{"compound": "4H-SiC", "space_group": "P63mc", "system": "P on C's site next to a vacancy of C, on the hexagonal site of C and the quasi-cubic site of C, net spin 1 μB at charge +2 and 0 μB at charge +1, in a metastable form at charge +2", "method": "DFT-r2SCAN", "remark": "from an extrapolated curve; such barriers missed their lab check, and real ones can be far lower", "ΔE_b for electron capture, q = +2 (classical, from potential energy curves along the configuration coordinate) [eV]": 1.65}